According to r²SCANh+SOC, NaBaSrO6I in F-43m (remark: doubtful: the cell and its end members may not have kept one structure) has an enthalpy of mixing ΔH_mix from the Fm-3m end members NaBa2O6I and NaSr2O6I of 7.582 meV atom⁻¹.